Calculated properties

| compound | space group | system | functional | remark | electron affinity χ [eV] |
|---|---|---|---|---|---|
| WMoS3Se | Pm | sheet, 1 layer | PBE+rVV10L | doubtful | 4.18 |